Calculated properties

Q: What does r²SCAN+U, at the ground state's structure give for NaSr4Y(BO3)4 (space group P2/m)?
A: The estimated depth of Ce³⁺'s 5d level below the conduction band is 0.97 eV.

Q: What does r²SCAN+U, at the ground state's structure give for Cs2NaGdHF5 (space group Amm2)?
A: The estimated depth of Ce³⁺'s 5d level below the conduction band is 1.20 eV.